Calculated properties

1. YbGa2Al2 (I4/mmm), (100) surface, 8.3 Å film: r²SCAN+SOC workfunction 4.3 eV
2. orthorhombic vanadium cobalt silicide (VCoSi) (Pnma), (001) surface, 6.8 Å thick layer: optPBE-vdW workfunction 4.6 eV
3. rhombohedral Pd-Ni-Cu compound PdNiCu₂ (R3̄m), (112̄0) surface, 5.2 Å thick layer: r2SCAN meta-GGA workfunction 4.5 eV
4. LaPdGa (P-62m), (10-10) surface, 12.4 Å film: r2SCAN meta-GGA workfunction 2.4 eV